Q: What does r²SCAN give for interstitial H near the interface between nitrided SiO2 and the (11-20) face of 4H-SiC (amorphous SiO2 layer, 1.4 Å away from interface 1, bonded to 1 nitrogen when the charge is +1 and to 1 silicon when it is -1) (remark: one site in one model; the H stays a proton, with its electrons on the stack's own atoms; its depth differs with its charge; the same calculation in HSE06 missed its lab check)?
A: The disproportionation energy U_eff for 2 D^q → D^(q+1) + D^(q−1), q = 0 is -1.61 eV.